Task: estimate the r2SCAN+rVV10 result for a surface Ta atom (bonded to 10 Ta, and to Zn of the adsorbate; level with the adsorbate-free surface's top heavy atom; one of 3 alike) beside reacted ZnEt2 (split into C2H5Zn (on Ta) and C2H5 (on Ta)) on clean (110) surface of tantalum (coverage 0.81 × 10¹⁴ cm⁻²) (remark: other products may be lower).
Answer: d_min(Ta–Ta) 2.76 Å, longest Ta–Ta bond 3.31 Å and Ta–Zn bond length to the adsorbate 2.88 Å